Compound; Space group; Method; Result
trigonal CrTiSi3C5; #156; r²SCAN+rVV10; net magnetic moment μ 0.20 μB per atom
Au5Al; Cmmm; MACE-MPA-0 (machine-learned potential); "Voigt–Reuss–Hill shear modulus 14.97 GPa; VRH Young's modulus 43.23 GPa; Poisson's ratio ν_H in the Hill approximation 0.443; polycrystalline longitudinal elastic wave velocity v_l 3.035 km s⁻¹; isotropic aggregate V_S 0.969 km s⁻¹; Debye characteristic temperature from elastic data 126.3 K"